DFT results

## clean GaAs(110) with its in-plane lattice constants changed by +3.0%, neutral Si atom on Ga's site, 1.44 nm² simulation cell
r²SCAN+rVV10 results
average distance from the silicon atom in the uppermost atomic layer to the host atoms bonded to it: 2.40 Å
mean Si–host bond length with Si one atomic layer below the topmost layer: 2.42 Å
mean Si-host bond length, fourth atomic layer: 2.42 Å
mean bond length ⟨d(Si–host)⟩ for Si at a site in the 6th atomic layer: 2.45 Å